First-principles data

P21/c monoclinic Hf0.5Zr0.5O2 with cation-site Al (6.25%) and anion-site F (3.12%), 0 GPa, Hf15Zr15Al2O62F2 quasirandom supercell, single configuration
functional: r²SCAN+rVV10
average Born effective charge of Al: 3.39 e
average Born effective charge of Hf: 5.12 e
average Born effective charge of Zr: 5.21 e
average Born effective charge of O: -2.56 e
average Born effective charge of F: -1.48 e